[PBEsol+U+V (U and V by linear response)] cubic Cu₆PbO₈ (space group Fm3̄m, #225), element: Cu: highest PBEsol+U+V on-site magnetic moment = 0.66 Bohr magnetons